Crystal & System & Theory & Remark & log10[k(400 °C)/s⁻¹] for the adsorbed precursor state reacting \\
\hline
bare TiN(100) & reaction TiI4 → TiI3* + I* at a full inhibitor layer of aniline (bound by aniline → C6H6N* + ½ H2; 4.5 per nm²), 1.78 nm² cell, gas at 10 Pa & transition-state theory on optB88-vdW//r²SCAN+rVV10 & not checked against measurements; an unconfirmed saddle; with estimated vibrations & -3.6 \\